Computed values

According to HSE06 on r²SCAN geometries, an O atom (of a hydroxyl; neighbours Zn at 1.94 Å (which has 4 O), In at 2.11 Å (5 O); H at 0.990 Å; 0.99 Å from the defect) at interstitial H (charge +1; as a hydroxyl; nearest metals Zn at 2.5 Å, In at 2.6 Å, Ga at 2.9 Å, Zn at 2.9 Å and Zn at 3.1 Å) in amorphous phase of InGaZnO4 (3 K/ps quench) (remark: such values missed their lab check; a learned potential made the glass; includes a lasting rearrangement of the glass) has a quadrupole coupling C_Q of ¹⁷O of -4.68 MHz and a field-gradient asymmetry η of 0.50.

At the LAK on r²SCAN geometries level, an O atom (bonded to 1 In, 2 Ga and 1 Zn at 1.93 to 2.21 Å) in amorphous In-Ga-Zn-O (In:Ga:Zn = 1:3:2) (no defects, quench #3) (remark: such values missed their lab check; a learned potential made the glass; the sign means little, as η is near 1) shows a quadrupole coupling C_Q of ¹⁷O of -2.53 MHz.

At the r2SCAN level, an O atom (bonded to 1 In and 3 Zn at 1.97 to 2.17 Å) in a-In-Zn-O (cation ratio In:Zn = 1:5) (no defects, quench #2) (remark: such values missed their lab check; a learned potential made the glass; the sign means little, as η is near 1) shows a quadrupole coupling C_Q of ¹⁷O of -3.65 MHz and a field-gradient asymmetry η of 0.92.

According to HSE06 on r²SCAN geometries, an O atom (bonded to 3 In and 1 Zn at 1.96 to 2.32 Å) in a-In-Zn-O (cation ratio In:Zn = 1:1) (no defects, quench #3) (remark: such values missed their lab check; a learned potential made the glass) has a quadrupole coupling C_Q of ¹⁷O of 3.17 MHz.

According to r2SCAN, an O atom (bonded to 3 Ga; 3.18 Å from the defect) at an O vacancy (charge 0; the missing O was bonded to 3 Ga; nearest metals Ga at 1.5 Å, Ga at 1.6 Å, Ga at 2.2 Å, Ga at 3.4 Å and Ga at 3.5 Å) in amorphous form of Ga2O3 (remark: such values missed their lab check; a learned potential made the glass) has a quadrupole coupling C_Q of ¹⁷O of 5.30 MHz and a field-gradient asymmetry η of 0.11.

According to r2SCAN, an O atom (bonded to 1 Ga and 3 Zn; 2.74 Å from the defect) at an O vacancy holding one H (charge +1; as H on metal; the missing O was bonded to 1 In and 2 Zn; nearest metals Zn at 1.8 Å, In at 2.0 Å, Zn at 2.8 Å, Zn at 2.9 Å and Zn at 3.0 Å) in amorphous In-Ga-Zn oxide (In:Ga:Zn = 1:1:2) (remark: such values missed their lab check; a learned potential made the glass) has a quadrupole coupling C_Q of ¹⁷O of 2.91 MHz and a field-gradient asymmetry η of 0.40.

According to r²SCAN with semicore states, an O atom (bonded to 1 In and 2 Ga at 1.90 to 2.14 Å) in a-In-Ga-O (cation ratio In:Ga = 1:5) (no defects, quench #1) (remark: such values missed their lab check; a learned potential made the glass) has a quadrupole coupling C_Q of ¹⁷O of 4.10 MHz.

At the LAK on r²SCAN geometries level, an O atom (bonded to 4 In; 3.80 Å from the defect) at an O vacancy holding one H (charge -1; as H on metal; the missing O was bonded to 3 In and 1 Zn; nearest metals In at 1.9 Å, In at 2.2 Å, In at 2.2 Å, In at 2.4 Å and Zn at 2.9 Å) in amorphous In-Ga-Zn-O (In:Ga:Zn = 4:2:3) (remark: such values missed their lab check; a learned potential made the glass; it may ionize in a larger cell; metals trap two of the electrons, and in HSE06 such forms are almost never as stable as charge +1) shows a quadrupole coupling C_Q of ¹⁷O of 1.63 MHz.

At the r2SCAN level, an O atom (bonded to 2 In and 2 Ga at 1.87 to 2.33 Å) in a-In-Ga-O (cation ratio In:Ga = 1:1) (no defects, quench #4) (remark: such values missed their lab check; a learned potential made the glass) shows a quadrupole coupling C_Q of ¹⁷O of -2.34 MHz and a field-gradient asymmetry η of 0.76.

According to r2SCAN, an O atom (bonded to 2 In and 1 Ga; 3.58 Å from the defect) at an O vacancy holding one H (charge +1; as H on metal; the missing O was bonded to 2 In and 1 Ga; nearest metals In at 2.1 Å, In at 2.1 Å, Ga at 2.8 Å, Zn at 3.7 Å and Ga at 3.9 Å) in amorphous In-Ga-Zn oxide (In:Ga:Zn = 2:1:1) (remark: such values missed their lab check; a learned potential made the glass; includes a lasting rearrangement of the glass) has a quadrupole coupling C_Q of ¹⁷O of 5.60 MHz and a field-gradient asymmetry η of 0.42.

At the LAK on r²SCAN geometries level, an O atom (bonded to 1 In, 1 Ga and 1 Zn; to 2 In, 1 Ga and 1 Zn without the defect; 2.59 Å from the defect) at an O vacancy (charge +2; the missing O was bonded to 1 In, 2 Ga and 1 Zn; nearest metals Zn at 2.0 Å, In at 2.1 Å, Ga at 2.2 Å, Ga at 2.3 Å and In at 3.7 Å) in amorphous In-Ga-Zn oxide (In:Ga:Zn = 3:1:2) (remark: such values missed their lab check; a learned potential made the glass; includes a lasting rearrangement of the glass) shows a quadrupole coupling C_Q of ¹⁷O of -2.57 MHz.

According to HSE06 on r²SCAN geometries, an O atom (bonded to 1 In and 3 Zn; 2.91 Å from the defect) at interstitial H (charge -1; as H on metal; nearest metals Zn at 1.7 Å, Zn at 1.8 Å, Zn at 2.5 Å, Zn at 2.6 Å and Zn at 3.0 Å) in a-In-Zn-O (cation ratio In:Zn = 1:3) (remark: such values missed their lab check; a learned potential made the glass; usually not the lowest form at this charge; includes a lasting rearrangement of the glass) has a quadrupole coupling C_Q of ¹⁷O of 3.19 MHz.

At the r2SCAN level, an O atom (bonded to 3 In and 1 Ga; 3.88 Å from the defect) at an O vacancy holding two H (charge 0; as two H on metals; the missing O was bonded to 4 In; nearest metals In at 2.1 Å, In at 2.2 Å, In at 2.6 Å, In at 2.6 Å and In at 3.5 Å) in amorphous In-Ga oxide (In:Ga = 2:1) (remark: such values missed their lab check; a learned potential made the glass) shows a quadrupole coupling C_Q of ¹⁷O of -1.63 MHz and a field-gradient asymmetry η of 0.10.